[HSE06 hybrid DFT] monoclinic HfO2 (P21/c), F on O's site next to Ti on Hf's site, charge 0, spin 1/2, on the O site with 3 Hf at a mean 2.08 Å, about C1 symmetry, nucleus: F with 2 Hf at 2.12 to 2.24 Å and 1 Ti at 2.21 Å, part of the defect, 2.21 Å from the atom with the most spin (remark: in a test radical the isotropic part was over 25% off the all-electron value): smallest-magnitude principal value of the ¹⁹F hyperfine tensor = -9.84 MHz, middle-magnitude ¹⁹F HFC tensor principal component = -13.1 MHz, ¹⁹F principal hyperfine coupling constant (largest in magnitude) = 24.6 MHz, core spin-polarization component of the ¹⁹F isotropic HFCC = -4.81 MHz